* SiH2(NEt2)2 adsorbed on bare bixbyite Y2O3(111), coverage 0.52 per nm², intact: r²SCAN+rVV10 net Bader charge of the adsorbate 0.00 e, adsorption-induced vacuum level shift -0.06 eV